DFT results

[PBEsol+DMFT] Fe2Ir (C2/m), (001) surface, 11.7 Å film: maximum long-time d-shell magnetic moment in the paramagnetic phase = 2.589 μ_B, largest unscreened (instantaneous) d-shell local moment = 2.825 μ_B